Calculated properties

Within HSE, orthorhombic In₃Ga₂ScN₆ (Pmm2) is found to have an excess enthalpy over a mechanical mixture of Pmm2 Ga₅ScN₆ and Pmm2 In₅ScN₆ of 24.48 meV atom⁻¹.